ZrAs (P63/mmc) (started as NiAs type) was studied in GGA-PBEsol, where its cell volume per atom equals 20 A^3/atom.